Calculated properties

formula  symmetry  functional  result
K3PbHF8  C2/c, no. 15  DFT (r2SCAN)  mean Bader basin volume V_Bader of K 19.6 Å3; mean Bader basin volume V_Bader of Pb 13.0 Å3; mean Bader basin volume V_Bader of H 0.9 Å3; mean Bader basin volume V_Bader of F 17.5 Å3
Al2SrSiO3N2  P212121, no. 19  DFT (r2SCAN)  mean Bader basin volume V_Bader of Sr 17.7 Å3; mean Bader basin volume V_Bader of Al 3.6 Å3; mean Bader basin volume V_Bader of Si 3.1 Å3; mean Bader basin volume V_Bader of O 16.4 Å3; mean Bader basin volume V_Bader of N 17.8 Å3
SnGa2Ag  C2/c, no. 15  DFT (r2SCAN)  mean Bader basin volume V_Bader of Ag 19.5 Å3; mean Bader basin volume V_Bader of Ga 19.0 Å3; mean Bader basin volume V_Bader of Sn 25.6 Å3
TaAu3Te4  P-43m, no. 215  r²SCAN+rVV10  mean Bader basin volume V_Bader of Au 26.9 Å3; mean Bader basin volume V_Bader of Ta 16.4 Å3; mean Bader basin volume V_Bader of Te 35.7 Å3
BiSnPd4Mg2  R-3m, no. 166  DFT (r2SCAN)  mean Bader basin volume V_Bader of Mg 5.8 Å3; mean Bader basin volume V_Bader of Pd 21.7 Å3; mean Bader basin volume V_Bader of Sn 18.5 Å3; mean Bader basin volume V_Bader of Bi 23.7 Å3
RhY6P2S3  C2/m, no. 12  DFT (r2SCAN)  mean Bader basin volume V_Bader of Y 15.2 Å3; mean Bader basin volume V_Bader of Rh 31.3 Å3; mean Bader basin volume V_Bader of P 29.9 Å3; mean Bader basin volume V_Bader of S 28.2 Å3
PtLa2Te  P63/mmc, no. 194  r²SCAN+rVV10  mean Bader basin volume V_Bader of La 23.3 Å3; mean Bader basin volume V_Bader of Pt 34.7 Å3; mean Bader basin volume V_Bader of Te 42.3 Å3
C13H14ClN  P21  r²SCAN+rVV10  mean Bader basin volume V_Bader of C 11.2 Å3; mean Bader basin volume V_Bader of H 6.0 Å3; mean Bader basin volume V_Bader of N 13.1 Å3; mean Bader basin volume V_Bader of Cl 36.7 Å3
CoSrO3  Pna21, no. 33  r²SCAN+U  mean Bader basin volume V_Bader of Sr 16.3 Å3; mean Bader basin volume V_Bader of Co 6.6 Å3; mean Bader basin volume V_Bader of O 12.6 Å3
C6H14Cl2FeNO5  P-1, no. 2  r²SCAN+rVV10  mean Bader basin volume V_Bader of N 8.9 Å3; mean Bader basin volume V_Bader of H 5.4 Å3; mean Bader basin volume V_Bader of Fe 8.5 Å3; mean Bader basin volume V_Bader of C 7.9 Å3; mean Bader basin volume V_Bader of O 16.3 Å3; mean Bader basin volume V_Bader of Cl 32.8 Å3
AgInSn2Se6  C2/c  r²SCAN+rVV10  mean Bader basin volume V_Bader of Ag 20.9 Å3; mean Bader basin volume V_Bader of In 21.4 Å3; mean Bader basin volume V_Bader of Sn 21.6 Å3; mean Bader basin volume V_Bader of Se 33.4 Å3
MnMoTi3  Cmcm, no. 63  DFT (r2SCAN)  mean Bader basin volume V_Bader of Ti 12.5 Å3; mean Bader basin volume V_Bader of Mo 23.7 Å3; mean Bader basin volume V_Bader of Mn 18.1 Å3
Y2Sc2C2N  C2/m  DFT (r2SCAN)  mean Bader basin volume V_Bader of Y 15.7 Å3; mean Bader basin volume V_Bader of Sc 12.7 Å3; mean Bader basin volume V_Bader of C 20.2 Å3; mean Bader basin volume V_Bader of N 17.9 Å3
BiBaTe2F  P4/nmm, no. 129  r²SCAN+rVV10  mean Bader basin volume V_Bader of Ba 25.5 Å3; mean Bader basin volume V_Bader of Bi 28.1 Å3; mean Bader basin volume V_Bader of Te 44.3 Å3; mean Bader basin volume V_Bader of F 15.0 Å3
Al3Rh2NiHf3  P-62m, no. 189  DFT (r2SCAN)  mean Bader basin volume V_Bader of Hf 13.8 Å3; mean Bader basin volume V_Bader of Ni 24.4 Å3; mean Bader basin volume V_Bader of Rh 25.4 Å3; mean Bader basin volume V_Bader of Al 10.1 Å3
AlLaSrO4  I4mm, no. 107  DFT (r2SCAN)  mean Bader basin volume V_Bader of Sr 15.3 Å3; mean Bader basin volume V_Bader of La 17.7 Å3; mean Bader basin volume V_Bader of Al 3.2 Å3; mean Bader basin volume V_Bader of O 13.1 Å3
Mg14YLa  Amm2, no. 38  DFT (r2SCAN)  mean Bader basin volume V_Bader of La 34.6 Å3; mean Bader basin volume V_Bader of Y 25.3 Å3; mean Bader basin volume V_Bader of Mg 23.9 Å3
Cu3PdLa2P4  P-4m2, no. 115  DFT (r2SCAN)  mean Bader basin volume V_Bader of La 20.2 Å3; mean Bader basin volume V_Bader of Pd 17.5 Å3; mean Bader basin volume V_Bader of Cu 12.4 Å3; mean Bader basin volume V_Bader of P 18.9 Å3
Ga12Rh6Ba  R-3m, no. 166  DFT (r2SCAN)  mean Bader basin volume V_Bader of Ba 26.6 Å3; mean Bader basin volume V_Bader of Rh 19.5 Å3; mean Bader basin volume V_Bader of Ga 15.0 Å3
C10H4Fe2O7S  P-1, no. 2  r²SCAN+rVV10  mean Bader basin volume V_Bader of Fe 9.1 Å3; mean Bader basin volume V_Bader of H 6.4 Å3; mean Bader basin volume V_Bader of C 9.5 Å3; mean Bader basin volume V_Bader of O 19.4 Å3; mean Bader basin volume V_Bader of S 23.6 Å3
Ga4Ni13Sc6  Im-3m, no. 229  DFT (r2SCAN)  mean Bader basin volume V_Bader of Sc 10.7 Å3; mean Bader basin volume V_Bader of Ni 14.7 Å3; mean Bader basin volume V_Bader of Ga 15.6 Å3
PrSF  P4/nmm  DFT (r2SCAN)  mean Bader basin volume V_Bader of Pr 17.5 Å3; mean Bader basin volume V_Bader of S 25.9 Å3; mean Bader basin volume V_Bader of F 12.0 Å3
Rb2NaAcBr6  P21/c  r²SCAN+rVV10  mean Bader basin volume V_Bader of Rb 29.4 Å3; mean Bader basin volume V_Bader of Na 9.5 Å3; mean Bader basin volume V_Bader of Ac 25.2 Å3; mean Bader basin volume V_Bader of Br 44.8 Å3
AgMgLaGe2  I-4m2, no. 119  DFT (r2SCAN)  mean Bader basin volume V_Bader of La 23.7 Å3; mean Bader basin volume V_Bader of Mg 6.5 Å3; mean Bader basin volume V_Bader of Ag 23.5 Å3; mean Bader basin volume V_Bader of Ge 26.9 Å3
C3H10NBr  P21/m, no. 11  r²SCAN+rVV10  mean Bader basin volume V_Bader of C 9.0 Å3; mean Bader basin volume V_Bader of H 5.5 Å3; mean Bader basin volume V_Bader of N 9.0 Å3; mean Bader basin volume V_Bader of Br 42.3 Å3
Co3Zn5  Fmmm  DFT (r2SCAN)  mean Bader basin volume V_Bader of Co 12.6 Å3; mean Bader basin volume V_Bader of Zn 12.2 Å3
La7BCl12  R-3  r²SCAN+rVV10  mean Bader basin volume V_Bader of La 23.4 Å3; mean Bader basin volume V_Bader of B 24.8 Å3; mean Bader basin volume V_Bader of Cl 33.9 Å3
W2O2(PO4)(P2O7)  P-1  r²SCAN+U  mean Bader basin volume V_Bader of W 9.6 Å3; mean Bader basin volume V_Bader of P 2.8 Å3; mean Bader basin volume V_Bader of O 16.1 Å3
Hf2WO4(PO4)2  Pbcn  DFT (r2SCAN)  mean Bader basin volume V_Bader of Hf 10.0 Å3; mean Bader basin volume V_Bader of W 12.1 Å3; mean Bader basin volume V_Bader of P 2.7 Å3; mean Bader basin volume V_Bader of O 17.7 Å3
Sn4PtLa2  Amm2, no. 38  DFT (r2SCAN)  mean Bader basin volume V_Bader of La 24.2 Å3; mean Bader basin volume V_Bader of Pt 26.2 Å3; mean Bader basin volume V_Bader of Sn 29.4 Å3
GaNiSm  Pnma, no. 62  DFT (r2SCAN)  mean Bader basin volume V_Bader of Sm 18.7 Å3; mean Bader basin volume V_Bader of Ni 17.8 Å3; mean Bader basin volume V_Bader of Ga 18.8 Å3
AcLi2KI6  R3, no. 146  r²SCAN+rVV10  mean Bader basin volume V_Bader of K 22.7 Å3; mean Bader basin volume V_Bader of Li 4.3 Å3; mean Bader basin volume V_Bader of Ac 28.0 Å3; mean Bader basin volume V_Bader of I 53.9 Å3